First-principles data

Calculations on an O atom (bonded to 2 In and 1 Ga at 1.85 to 2.17 Å) in amorphous InGaZnO4 (cooled at 3 K/ps) (defect-free, quenched sample 2) with r2SCAN (remark: such values missed their lab check; a learned potential made the glass) yield a quadrupole coupling C_Q of ¹⁷O of 4.17 MHz and a field-gradient asymmetry η of 0.34.